Computed values

zinc-blende AlAs, (110) slab, thickness t = 8.0 Å by DFT (LDA) => surface formation energy 0.89 J m⁻²
MoCrC2 (No. 164), (10-10) slab, thickness t = 7.3 Å by DFT (r2SCAN) (remark: doubtful: it includes the strain energy of another functional's geometry) => surface formation energy 2.28 J m⁻²
Mg3P2 (No. 224) by hybrid DFT (HSE06) => computed widest DOS gap near the Fermi level EF 1.747 eV, computed energy gap between occupied and unoccupied states 1.747 eV; vs experiment: Mg3P2 (Ia-3): band gap 1.6 eV (approximate value)
Cu2NiSn (Ama2) by DFT (PBE) => unit cell dimension a 4.321 Å, length of lattice vector b 9.433 Å, lattice constant c 5.499 Å, theoretical density 9.024 g/cm3, mean NN distance 2.588 Å, min. internuclear distance 2.536 Å
TiSi2O6 (C2), V substituting for Ti, 1 in 4 by DFT (PBEsol) => ΔE_sub 2.87 eV
YB2C2 (No. 127) by TPSS => average volume per atom 10.2 Å³/atom
ordered Sn0.25Ge0.75 (No. 156), neutral germanium vacancy (V_Ge) (next to 4 Ge), 36-atom host supercell, Ge-rich regime by DFT (r2SCAN) (remark: doubtful: it includes the strain energy of another functional's geometry) => energy of formation 1.10 eV
SrSi6N8 (Imm2), C substituting for N (site 1 of 3), 12.5% C by DFT (PBEsol) => total spin moment per cell 1 μ_B, maximum site-projected spin moment 0.327 μ_B
galena (PbS) (No. 225), (110) slab, thickness t = 8.5 Å by hybrid DFT (HSE06) => ionization energy 5.14 eV; vs experiment: PbS (Fm-3m): ionisation energy 5 eV (photoemission threshold)
ordered Si0.5Sn0.5 (No. 44), neutral tin vacancy (V_Sn) (site 1 of 3), 30-atom host supercell, Si-rich regime by DFT (PBE) (remark: doubtful: it includes the strain energy of another functional's geometry) => energy of formation 0.93 eV
TiSnS3Se (No. 156), neutral interstitial sulfur (S_i), periodic cell with 24 atoms by PBE+D3(BJ) (remark: doubtful: the moment doesn't fit the electron count, so bands are partly filled on this k-mesh) => total spin moment per cell 0.856 μ_B, maximum site-projected spin moment 0.187 μ_B
InBiGaAlSb4 (No. 82), (100) slab, thickness t = 12.8 Å by DFT (r2SCAN) => computed bandgap energy 0.73 eV
NbMnGe4, thin (100)-oriented layer, ~8 Å slab cut parallel to the {001} planes of the tetragonal parent structure by DFT (PBE) => unit cell dimension a 3.383 Å, length of lattice vector b 6.552 Å, mean NN distance 2.636 Å, vertical distance between the top and bottom atoms 6.813 Å
zinc-blende CdTe (F-43m), neutral Cd vacancy, 32-atom cell by DFT (LDA) (remark: doubtful: the moment doesn't fit the electron count, so bands are partly filled on this k-mesh) => total spin moment per cell 0.508 μ_B, maximum site-projected spin moment 0.028 μ_B
TiTaS2Te2 (No. 12), isolated sheet, 1-layer-thick film by DFT (LDA) => DOS within ~0.2 eV of EF 0.608 states/eV per atom
MoSeTe (No. 186), isolated sheet, 3-layer by DFT (LDA) (remark: doubtful) => conduction band minimum below the vacuum level 3.69 eV
Na3PS4, thin (001)-oriented layer, ca. 14 Å thick, in the ordered crystal's own setting, outermost S sites occupied by O by DFT (PBE) => computed bandgap energy 2.33 eV
GaBiSb6Se4Te8, isolated sheet by DFT (PBE) (remark: doubtful) => ionization energy 4.97 eV
Na2LiN3O6 (No. 44), (010) slab, thickness t = 10.3 Å by HSE06@PBE => computed minimum direct energy gap 4.480 eV
zinc-blende GaP (F-43m), (110) surface, 11.6 Å film by DFT (PBE) => conduction band minimum below the vacuum level 4.18 eV; vs experiment: electron affinity 3.45 eV (single crystal, (110) face, cleaved surface, approximate preliminary value, photoemission)
CsCl-type RuSi (Pm-3m), neutral Ru vacancy, 32-atom cell, Ru-rich by PET-OMAD-S (machine-learned potential) => energy of formation 2.22 eV
ordered Zr0.25Ti0.75Si (No. 6), silicon-site aluminum (Al_Si) (site 1 of 4), Al doping level: 6.25% by DFT (r2SCAN) => DOS within ~0.4 eV of EF 0.366 states/eV per atom
Si7C (No. 8), neutral carbon-on-silicon antisite (C_Si) (site 6 of 7), 32-atom host supercell, C-rich regime by PET-OMat-S (machine-learned potential) => energy of formation 2.58 eV
Ge2As2Te5 (No. 164) by rVV10 => unit cell dimension a 4.224 Å, lattice constant c 16.92 Å; vs experiment: a = 4.084, c = 17.01 Å (trigonal)